HSE predicts that TaNiAl (P6̄m2, No. 187) (remark: doubtful: it includes the strain energy of another functional's geometry) has an enthalpy of formation of -0.30 eV atom⁻¹.
GGA-PBEsol gives Ti₂V (Cmcm, No. 63) an average volume per atom of 15.4 Å3/atom.
HSE gives LaZn₂Al₂ (P4/mmm, No. 123) a bulk modulus of 76 GPa.
MACE-MPA-0+D3(BJ) (machine-learned potential) predicts that HfZrTi₂S₈ (P3m1, No. 156) (-1% uniaxial strain along [11-20]) has a ΔE vs. the undeformed cell of 0.911 meV per atom and a uniaxial tensile stress (negative in compression) of -1.441 GPa.
LDA gives MnAlPb (I4mm, No. 107) (remark: doubtful: it relaxed to a cell whose proportions differ from the given one's by over 8%; without LO-TO splitting) a highest optical phonon frequency at Γ of 246 cm^-1.
r²SCAN gives Rb₂Sr₂AsSb (P4mm, No. 99) an average volume per atom of 42.9 Å3/atom.
GGA-PBEsol predicts that Au₂CuVTe₄ (P4̄2m, No. 111) (remark: doubtful: the gap is so narrow that the bands may be inverted) has a direction-averaged hole mass mh (harmonic mean) of 0.280 m_0.
optPBE-vdW gives Ag (R-3m) (remark: doubtful) an average Fermi velocity of 13.30 10⁵ m/s.
GGA-PBEsol gives Ba₂Ag (Amm2, No. 38) an enthalpy of formation of -0.09 eV atom⁻¹.
rSCAN predicts that Zr3MnO (Pm-3m) (remark: doubtful: it includes the strain energy of another functional's geometry) has an enthalpy of formation of -1.18 eV atom⁻¹.
r²SCAN predicts that GeSi5C6 (P31m) has a lowest Γ-point phonon frequency excluding acoustic modes (imaginary reported as negative) of 233.8 cm^-1, a direction-averaged lattice contribution to the thermal conductivity at 300 K of 221.3 W/(m K), a κ_lat ⊥ c at 300 K of 219.9 W/(m K), a c-axis component of the lattice thermal conductivity tensor at 300 K of 224.3 W/(m K) and an isotropic average of the lattice thermal conductivity tensor at 300 K in the absence of isotopic disorder of 261.7 W/(m K).
HSE06+D3(BJ) gives 1T-HfS₂ a calculated Eg of 1.84 eV. Experimentally, HfS2 (P-3m1) has a band gap of 1.96 eV (indirect).